r2SCAN run on In5As4Sb (I-4m2), uniaxial strain ∥ [001]: +0.8% finished: average volume per atom = 29.9 Å^3/atom
HSE06 run on KMgVO4 (Cmcm) finished: calculated E_g^dir = 5.101 eV
PET-OMAD-S (machine-learned potential) run on TlInCl3 (R3) finished: average volume per atom = 31.0 Å^3/atom
r2SCAN+D3(BJ)-ATM run on K3RbBeAs2 (R3m) (remark: without LO-TO splitting) finished: highest optical phonon frequency at Γ = 795 cm-1
HSE03 run on spinel CdIn2O4 (Fd-3m), +1% biaxial strain parallel to (110) finished: calculated E_g^dir = 2.312 eV
LDA run on Pt5Pd3 (R-3m) finished: near-Fermi-level density of states (DOS, window half-width ≈ 0.2 eV) = 1.888 states/eV per atom
PBEsol run on MgSbSeSI (C2/m) (remark: doubtful) finished: harmonic average of the effective mass of holes over crystal directions = 0.761 m_e
r2SCAN+D3(BJ)-ATM run on CsICl6 (R-3m) finished: calculated band-gap energy = 2.36 eV
r2SCAN+D3(BJ) run on Bi2S2Se (R-3m), -0.8% uniaxial strain along [1-100] finished: average volume per atom = 27.0 Å^3/atom
HSE06 run on Be2Mg2STe3 (P-4m2) finished: lowest zone-center optical phonon frequency (negative if imaginary) = 37.48 cm-1
r2SCAN run on Ga4AlSbAs4 (R3m) (remark: doubtful: the gap is so narrow that the bands may be inverted) finished: harmonic average of the effective mass of holes over crystal directions = 0.136 m_e
r2SCAN run on rock-salt NaBr (Fm-3m) finished: calculated band-gap energy = 4.98 eV; vs experiment: band gap = 7.5 eV (NaCl structure, approximate value)
MACE-MPA-0 (machine-learned potential) run on Hf2RuTiO8 (Cmmm) finished: lowest zone-center optical phonon frequency (negative if imaginary) = 60.00 cm-1
DD-RSH-CAM run on MgS (P4_2/mnm) finished: calculated E_g^dir = 5.427 eV
DD-RSH-CAM run on Sr2HfSe4 (Pbam) finished: calculated E_g^dir = 2.224 eV
revTPSS run on Zr2AlSi2 (C2/c) finished: near-Fermi-level density of states (DOS, window half-width ≈ 0.2 eV) = 0.461 states/eV per atom